## α-In2Se3-type monolayer of In2SSe2 (S-In-Se-In-Se from the bottom), whole-cell coherent switching with frozen lattice, polar form: 4-fold metal down
DFT-PBEsol results
remark: not checked against measurements
polarisation switching barrier measured from the polar form: 36.17 meV per 5-atom cell
energy barrier for back-switching from the reversed polarization: 27.95 meV per 5-atom cell

## one-layer AlInS2Se sheet isostructural with α-In2Se3, atomic layers S-Al-Se-In-S counted from the bottom, whole-cell coherent switching with frozen lattice, polar form: 4-fold metal down
DFT-PBEsol results
remark: not checked against measurements
polarisation switching barrier measured from the polar form: 23.30 meV per 5-atom cell
energy barrier for back-switching from the reversed polarization: 50.52 meV per 5-atom cell